Simulation summary

| Formula | Space group | System | Method | Remark | Result | lab value |
|---|---|---|---|---|---|---|
| R-phase bismuth iron oxide | - | biaxially strained by +0.75% in the (0001) plane | GGA-PBEsol | - | average electron effective mass 4.31 m₀ | - |
| ZrHf2GeO8 | Cmmm, no. 65 | - | GGA-PBEsol | - | m_h* (harmonic average over directions) 2.011 m₀ | - |
| silver metaniobate | R-3, no. 148 | - | GGA-PBEsol | - | calculated band gap E_g 2.2 eV | AgNbO3 (perovskite): band gap = 2.7 eV (approximate value) |
| NaAsSSe | R3m, no. 160 | - | GGA-PBE | - | crystal density 3.930 g/cm³; average nearest-neighbour interatomic distance 2.714 Å; cell parameter a 3.856 Å; unit-cell parameter c 20.57 Å; average distance from the As site to its 6 nearest neighbors 2.673 Å | - |
| GaBO2Se | Ima2, no. 46 | - | GGA-PBEsol | - | V/N 14 Å³/atom | - |
| HgZnTe2 | P3m1 | - | PET-OMat-S (machine-learned potential) | without LO-TO splitting | maximum zone-center phonon frequency (no LO-TO splitting) 161 cm^-1 | - |
| hedenbergite (FeCaSi2O6) | - | under uniaxial strain of -0.75% in the [001] direction | PBEsol+U | - | highest spin moment of any atom 3.679 μ_B | - |
| HgPbS2 | R3m, no. 160 | constrained to the PbCdS2 lattice | DFT-LDA | - | calculated band gap E_g 0.7 eV | - |
| yttrium monoaluminate | R3m, no. 160 | - | MACE-MPA-0 (machine-learned potential) | without LO-TO splitting | maximum zone-center phonon frequency (no LO-TO splitting) 740 cm^-1 | - |
| H2FeO2 | - | sheet, -0.5% biaxial strain in its plane | r2SCAN meta-GGA | without LO-TO splitting | maximum zone-center phonon frequency (no LO-TO splitting) 3841 cm^-1 | - |
| TaW2N3 | P-6m2, no. 187 | - | r2SCAN meta-GGA | - | average DOS within approximately ±0.2 eV of the Fermi level 0.452 states/eV per atom | - |
| ZnCdMgO3 | P2_1, no. 4 | - | GGA-PBEsol | doubtful: it relaxed to a cell whose proportions differ from the given one's by over 8% | V/N 13 Å³/atom | - |
| NbTaCN | P4/mmm, no. 123 | - | rSCAN | - | average DOS within approximately ±0.2 eV of the Fermi level 0.390 states/eV per atom; average Fermi velocity 8.884 10⁵ m/s | - |
| MnTiPb2O6 | P4/mmm, no. 123 | - | PBE+U | - | total magnetic moment per atom 0.3 μB/atom | - |
| silicon(IV) oxide | P3_121, no. 152 | biaxially strained by +3.6% in the (0001) plane | GGA-PBEsol | - | calculated band gap E_g 5.5 eV | unstrained SiO2 (quartz, P3121): band gap = 9.0 eV (approximate) |
| SnHgS2 | R3m, no. 160 | - | optB86b-vdW+U | doubtful | average electron effective mass 0.84 m₀ | - |